| crystal | case | theory | remark | result |
|---|---|---|---|---|
| reaction Si3H8* → SiH3SiH2* + SiH3* on Co/Si-terminated CoSi(100) precovered with 2.6 acac per nm² | 1.56 nm² cell, acac: acetylacetonate | optB88-vdW//rev-vdW-DF2 | not checked against measurements; an adsorbate has partly split; it may split as it lands | reaction energy (each species adsorbed separately) 0.33 eV |
| *Si3H8 + *F → *SiH3SiH2SiH2 + *HF on tetragonal MoSi2(112), Si-terminated, with 14.5 F/nm² preadsorbed | periodic surface cell of 1.24 square nanometres | optB88-vdW//rev-vdW-DF2 | not checked against measurements; the surface itself rearranges; the layer rearranges into a lower form than its reference; an adsorbed state may be short-lived; the layer rearranges into a higher form than its reference, and a lower one may exist; the layer has a lower arrangement that the search missed; may include a further rebuilding of the surface | reaction energy (each species adsorbed separately) 1.30 eV |
| otherwise unpassivated Si(001)-(2×1) with Ge in the topmost layer | reaction Si2H5* → SiH(SiH3)* + H* (decomposition of an adsorbed fragment; the group's H moves to a surface Ge atom that is two bonds from its site, and its Si atom bonds to a surface Ge atom that is two bonds from its site) at the two atoms of one dimer (Ge-Si2H5 and Ge-H), 2.36 nm² simulation cell | r2SCAN+rVV10 | not checked against measurements; the reference surface relaxed to a lower form | reaction energy (to the product, at the best site found) -0.21 eV |
| bare bixbyite Y2O3(111) | etch step *OH + *OH → *O + H2O(g) (H2O forming from OH and a neighbouring OH; once the site has reacted with 2 HCl), 1.94 nm² cell | RPBE//r2SCAN+rVV10 | not checked against measurements; the initial surface may have a lower form | reaction energy (to the separated products) 2.71 eV; reaction energy (to the adsorbed products, before desorption) 1.90 eV |
| reaction (Cp)* → cyclo[CCHCHCHCH]* + H* on Ir(111) precovered with 3.9 N per nm² | periodic surface cell of 1.03 square nanometres | r2SCAN+rVV10//rev-vdW-DF2 | not checked against measurements | reaction energy (each species adsorbed separately) 0.60 eV |
| 4H-SiC(0001), otherwise H-terminated | reaction GeH4(g) → GeH3* + H* (dissociative adsorption) at two neighbouring top atoms (bare Si and bare Si), 0.98 nm² simulation cell | r2SCAN+rVV10 | not checked against measurements; its electronic state is in doubt | reaction energy (from the separated reactants to the product, at the best site found) -3.17 eV |
| the reaction Ti(Cp)* → Ti(cyclo[CCHCHCHCH])* + H* on Si/Ti-terminated Ti5Si3(0001) | - | optB88-vdW//rev-vdW-DF2 | this method puts whole depositions too far uphill; the program warned about an electronic state | reaction energy (each species adsorbed separately) -0.58 eV |
| reaction AlCpCl* → Al(Cp)* + Cl* on Al/Cu-terminated η2-CuAl(001) (axes b < c < a) | - | rev-vdW-DF2 | this method puts whole depositions too far uphill | reaction energy (each species adsorbed separately) 0.08 eV |
| hydroxylated wurtzite ZnO(0001), with 5.6 bridging OH per nm² | reaction OH* + phenol → OPh* + H2O (surface group's replacement), 1.08 nm² cell | rev-vdW-DF2//r2SCAN+rVV10 | not checked against measurements; the polar slab has an unscreened field; the product isn't quite the equation's | reaction energy (from the separated reactants to the separated products) -0.36 eV; reaction energy (from the separated reactants to the adsorbed products, before desorption) -1.63 eV; desorption energy of the gaseous product 1.27 eV |
| amorphous SiOₓ with x = 1.75 (modelled as Si40O70) | reaction Si-O + H2 → Si-H + H-O of one molecule with one Si-O bond, at one 1.63 Å bond picked for a low product, with the attacked Si bonded to 4 O, and the leaving O to 2 Si at an angle of 139° to the bond | r2SCAN on r2SCAN+rVV10 geometries | the same calculation in r2SCAN+rVV10 missed its lab check on reaction energies; the glass is a bond-switching model | reaction energy (from the free gas and the empty glass, negative if favourable) 0.49 eV |
| loss of SiCl2 from cyclo[C(CH2CH3)(SiCl2)CHCHCHCH](a) to give EtCp(a) + SiCl2(a) on CoSi2 (Co/Si-terminated (110) surface) | - | optB88-vdW//rev-vdW-DF2 | not checked against measurements | reaction energy (each species adsorbed separately) 0.05 eV |
| the reaction Al(CH3CH(CH2)CH3)3* + CuCl* → Al(CH3CH(CH2)CH3)3Cl* + Cu* on Al/Cu-terminated θ-CuAl2(101) | - | optB88-vdW//rev-vdW-DF2 | this method puts whole depositions too far uphill | reaction energy (each species adsorbed separately) -0.02 eV |
| Ni(tmeda)Cl2* + Al(CH3)2* -> Ni(tmeda)Cl* + Al(CH3)2Cl* on the Al-terminated (100) surface of NiAl | tmeda: tetramethylethylenediamine | r2SCAN+rVV10//rev-vdW-DF2 | this method puts whole depositions too far uphill | reaction energy (each species adsorbed separately) -0.07 eV |
| RuAl(110) at a terrace Br density of 1.0 per nm² | etch step *RuBr + *Br → RuBr2(g) (the Ru is an adatom, and takes Br from the terrace), in-plane supercell area: 1.00 nm2 | RPBE//r2SCAN+rVV10 | not checked against measurements; its electronic state is in doubt; r2SCAN+rVV10's magnetism here may be an artefact; the open-shell product is less sure | reaction energy (to the separated products) 3.85 eV; desorption energy of the gaseous product 3.55 eV |
| otherwise H-covered Si(001)-2×1 | reaction Al(CH3)3(g) → Al(CH3)2* + CH3* (dissociative adsorption) at neighbouring atoms of two dimers in one row (bare Si and bare Si), 2.36 nm² cell | rev-vdW-DF2//r2SCAN+rVV10 | not checked against measurements | reaction energy (from the separated reactants to the product) -2.71 eV |
| hydroxylated monoclinic HfO2(-111), with 2.3 terminal OH, 2.3 bridging OH and 2.3 H2O per nm² | reaction O-H* + Hf(NMe2)4 → O-Hf(NMe2)3* + HNMe2 (first ligand exchange), 1.31 nm² cell | rev-vdW-DF2//r2SCAN+rVV10 | not checked against measurements | reaction energy (from the separated reactants to the separated products) -1.85 eV; reaction energy (from the separated reactants to the separated products, at the best site found) -2.53 eV; reaction energy (from the separated reactants to the adsorbed products, before desorption) -2.29 eV; desorption energy of the gaseous product 0.44 eV |
| the reaction CH3CH2OH* → CH3CH2O* + H* on Ru(0001) precovered with 1.9 (MeCp) per nm² | 1.59 nm² cell | r2SCAN+rVV10//rev-vdW-DF2 | not checked against measurements | reaction energy (each species adsorbed separately) -0.86 eV |
| reaction cyclo[C(CH3)CH2CH2CHCH]* → MeCpH* + H* on Hf/N-terminated HfN(100) | MeCpH: 1-methylcyclopentadiene | r2SCAN+rVV10//rev-vdW-DF2 | not checked against measurements | reaction energy (each species adsorbed separately) -0.22 eV |
| dissociation of adsorbed MoI into adsorbed Mo and I on Si-terminated Mo5Si3(110) | - | optB88-vdW//rev-vdW-DF2 | this method puts whole depositions too far uphill | reaction energy (each species adsorbed separately) 0.58 eV |
| Ge(110) with every top Ge atom bearing a single H | etch step (*Ge)(*GeH)GeBr2 + Br2(g) → (*Ge)GeBr3 + *GeHBr (Br2 breaking the Ge-Ge chain bond; once the site has reacted with 1 HBr), in-plane supercell area: 1.36 nm2 | r2SCAN+rVV10 | not checked against measurements; other bonds change too | reaction energy (from the separated reactants to the product) -1.98 eV |
| formation of Mo(C6H6)2* and NH3* from Mo(C6H6)2(NH3)* on the Mo/N-terminated (001) facet of β-phase Mo2N | - | rev-vdW-DF2 | this method puts whole depositions too far uphill; an adsorbate's ring lies on the surface, and has nearly left its metal; an adsorbed state has a lower form, perhaps behind a barrier; the program warned about an electronic state | reaction energy (each species adsorbed separately) 2.17 eV |
| surface reaction CH3C_ads → CH3_ads + C_ads at the Al-terminated (10-11) surface of Ni2Al3 | - | r2SCAN+rVV10//rev-vdW-DF2 | not checked against measurements | reaction energy (each species adsorbed separately) -0.14 eV |
| ZnF2(110) plus one ZnF2 unit | ligand transfer F* + BCl3 → Cl* + BFCl2, which hands Cl to the added Zn atom (originally bonded to 5 F), in-plane supercell area: 1.65 nm2 | r2SCAN+rVV10 | not checked against measurements; the product has a lower form | reaction energy (from the separated reactants to the separated products) -0.58 eV; desorption energy of the gaseous product 0.86 eV |
| hydroxylated anatase TiO2(001), OH_t density = 4.7 nm⁻² (t = terminal) | reaction O-H* + O-TiBr3* → (O)2TiBr2* + HBr (later ligand exchange; following O-H* + TiBr4 → O-TiBr3* + HBr; the grafted Ti is bonded to one O and one OH of the surface), 1.28 nm² simulation cell | rev-vdW-DF2//r2SCAN+rVV10 | not checked against measurements | reaction energy (to the separated products) 0.35 eV; reaction energy (to the adsorbed products, before desorption) 0.12 eV; desorption energy of the gaseous product 0.23 eV |
| AlCl2–H bond-breaking step AlHCl2* → AlCl2* + H* on Al-terminated D023-ZrAl3(110) | - | optB88-vdW//rev-vdW-DF2 | this method puts whole depositions too far uphill | reaction energy (each species adsorbed separately) 0.17 eV |
| Ta(110) clean surface | reaction AlCl3 → AlCl2* + Cl* (dissociative adsorption), 1.23 nm² simulation cell | RPBE//r2SCAN+rVV10 | not checked against measurements; other bonds change too | reaction energy (from the separated reactants to the product) -2.78 eV |
| SiF3N(CH3)2* dissociation to N(CH3)2* and SiF3* on the Si termination of ZrSi2(021) (c < a < b setting) | - | rev-vdW-DF2 | not checked against measurements | reaction energy (each species adsorbed separately) -1.18 eV |
| *SiF2N(CH3)2 decomposition to *N(CH3)2 + *SiF2 over the Ni/Si-terminated (010) facet of NiSi (lattice constants b < a < c) | - | rev-vdW-DF2 | not checked against measurements | reaction energy (each species adsorbed separately) 0.12 eV |
| W(110) with 3.5×10¹⁴ Br/cm² on its terrace | etch step *WBr4 + *Br → WBr5(g) (the W is an adatom, and takes Br from the terrace), in-plane supercell area: 1.13 nm2 | r2SCAN+rVV10 | not checked against measurements; a structure isn't fully relaxed | reaction energy (to the adsorbed product in its lowest form found) 0.71 eV |
| CaMgSi2O6 glass | reaction Ca-O + HF → Ca-F + H-O of one molecule with one Ca-O bond, a single representative Ca–O bond, 2.36 Å, whose attacked Ca has 6 O nearest neighbours and whose leaving O has 1 Si, 1 Mg and 1 Ca at angles of 104° and 129° to it | rev-vdW-DF2 on r2SCAN+rVV10 geometries | the same calculation in r2SCAN+rVV10 missed its lab check on reaction energies; a learned potential made the glass; other bonds change too; the search is unsure in glasses with a metal; the attacked bond doesn't fully break | reaction energy (from the free gas and the empty glass, negative if favourable) -0.07 eV |
| α-PdCl2(110) slab | ligand transfer Cl* + Hacac → acac* + HCl, which hands acac to a top Pd atom (originally bonded to 4 Cl), in-plane supercell area: 1.55 nm2 | HSE06-D3(BJ)//r2SCAN+rVV10 | not checked against measurements; the product has a lower form | reaction energy (from the separated reactants to the separated products) 2.19 eV; desorption energy of the gaseous product 0.03 eV |
| SiOCN (amorphous, 11 at% H, model formula Si40O40N18C10H14) | reaction Si-O + CH3OH → Si-OCH3 + H-O of one molecule with one Si-O bond, attack at the Si of one SiO2N2 unit, 1.62 Å bond taken as typical, leaving O shared by 2 Si with a bridging angle of 130° | r2SCAN+rVV10 | this method missed its lab check on reaction energies; the glass is a bond-switching model | reaction energy (from the free gas and the empty glass, negative if favourable) 1.14 eV |